Calculated properties

| formula | system | method | remark | out-of-plane IR intensity per cell [km/mol] |
|---|---|---|---|---|
| β-Si$_{3}$N$_{4}$(0001) covered with NH$_{2}$ (6.0 nm⁻²) and NH (6.0 nm⁻²) | band of the symmetric N-H stretch of hydrogen-bonded NH2 bonded to two Si (one mode per cell) at the reacting site after the step N-MoF5* + NH3 → N-MoF4(NH2)* + HF (earlier: MoF6 binds at N-H and loses F as HF; one surface proton had also moved), cell area 1.5 nm² | r2SCAN+rVV10 | not checked against measurements; the product may have lower forms | 59 |
| H-terminated Si(001)-(2×1) | band of the Si-H stretch of SiH bonded to B and two Si (one mode per cell) at the reacting site after the step BH3(g) + H* → BH2* + H2(g) (at a surface Si atom), cell area 2.4 nm² | rev-vdW-DF2 | not checked against measurements; the product may have lower forms | 10 |
| amorphous SiO2 with 4.1 OH per nm² | band of the O-H stretch of OH bonded to Si (2 modes per cell) at the reacting site before the step O-H* + HfCl4 → O-HfCl3* + HCl, 1.5 nm² cell | DFT (PBEsol) | not checked against measurements; one small patch, and a learned potential made the glass | 120 |
| adsorbate-free Ge(001)-(2x1) | band of the antisymmetric Si-H stretch of SiH2 bonded to Ge and Si (one mode per cell) at the reacting site after the step Si2H6(g) → Si2H5* + H* (at neighbouring atoms of two dimers in one row (bare Ge and bare Ge)), cell area 2.6 nm² | r2SCAN+rVV10 | not checked against measurements; this method's intensities are noisy on Si and Ge, and weak ones by twofold or more; the product may have lower forms | 0.0 |
| hydroxylated monoclinic HfO2(-111), with 2.3 terminal OH and 2.3 bridging OH per nm² | band of the bend of OH bonded to Hf (one mode per cell) at the reacting site before the step OH* + EtSH → SEt* + H2O, 1.3 nm² cell | DFT (PBEsol) | not checked against measurements | 18 |
| pristine Ru(0001) slab | band of the antisymmetric C-H stretch of CH3 bonded to three Ru (one mode per cell) at the reacting site before the step Me* + H* → CH4 (earlier: CH4 dissociates at a bond to H), cell area 1.0 nm² | r2SCAN+rVV10 | not checked against measurements | 0.0 |
| α-Al$_{2}$O$_{3}$(0001) (hydroxylated, bridging OH: 15.3 nm⁻²) | band of the bend of OH bonded to two Al (the highest in wavenumber of 5 such; one mode per cell) at the reacting site after the step O-H* + MoCl5 → O-MoCl4* + HCl, cell area 1.4 nm² | r2SCAN+rVV10 | not checked against measurements; the product may have lower forms | 0.8 |